crystal	symmetry	system	theory	remark	result
ZrSiC₂	#156	P3m1 ordering, 12% unlike pairs	WC	doubtful: it includes the strain energy of another functional's geometry	ΔE relative to the P63mc configuration -91.43 meV/atom
W₅GeSi₉	#42	-1.6% strain applied along the [010] axis	PET-MAD-S 1.6 (machine-learned potential)	-	average volume per atom 13.3 A^3/atom